DFT results

[HSE06] Pb2CuTeO6 in I4/m: total magnetic moment per atom = 0.10 μ_B/atom
[PBE+D3(BJ)] CuGaO₂ in P3m1, #156: total magnetic moment per atom = 0.03 μ_B/atom
[PBE] FePtPdNi in P2/m, +3% uniaxial strain along [100]: total magnetic moment per atom = 1.14 μ_B/atom
[r²SCAN] Pb₂FeNbO₆ in P4/mmm, #123, biaxially strained by -0.8% in the (001) plane: total magnetic moment per atom = 0.48 μ_B/atom